According to r²SCAN, Ag2CuInS4 [I-42m] (biaxially strained by +1.6% in the (001) plane) has a total energy per atom referenced to zero strain of 1.637 meV/atom and a mean in-plane normal stress in the tension-positive convention of 0.697 GPa.
According to MACE-MPA-0 (machine-learned potential), Ca2Ni3Pt [R-3m] has a volume of 16.3 Å³/atom.
According to LDA, Au5BiNi [P4/mmm] has a softest optical mode frequency at q = 0 (negative if unstable) of 49.79 cm^-1.
At the HSE level, BiSc4Se3 [Pmmm] (under uniaxial strain of +2.4% in the [010] direction) shows an electronic DOS in a window of about ±0.2 eV centered on the Fermi energy of 0.457 states/eV per atom, a total energy per atom referenced to zero strain of 6.737 meV/atom and a uniaxial stress σ (positive in tension) of 3.881 GPa.
At the r2SCANh level, AlAs3In3N [P3m1] shows a theoretical smallest direct gap of 0.240 eV.
According to r²SCAN, CuFe2O8Sr3 [Pmmm] has a net magnetic moment μ of 0.58 μ_B/atom.
According to GGA-PBEsol, CaI6InPbTl [R3] has a theoretical bandgap of 2.35 eV.
According to MACE-MPA-0 (machine-learned potential), CdCsLuSe3 [Cmcm] has a formation energy of -1.35 eV per atom.